When aqueous [Ti(C7H5O3)(OH)(H2O)3]²⁺ (distorted octahedral, singlet, ligand bound by 1 carboxyl O and 1 phenolic O, protonated at carboxyl O; ligand, in any protonation state: salicylate) is calculated with ωB97M-V/SMD//B3LYP-D4 with no outer waters, the Wiberg bond index between Ti and the ligand's phenolic O is 0.98, the WBI of the Ti–O bond to the ligand's carboxyl group is 0.35, the Wiberg index for the titanium–hydroxide bond is 1.25, the lowest Ti–O(H2O) WBI is 0.37 and the highest WBI among the Ti–H2O bonds is 0.42.